Computed values

## CaNi4Si2 (space group I4/mcm), (101) surface, 10.1 Å film
r²SCAN results
remark: doubtful: the cells may differ in a second way, such as a distortion that only some of them made, so their differences needn't come from the stated change
E$_{vac}$ − E$_F$: 3.61 eV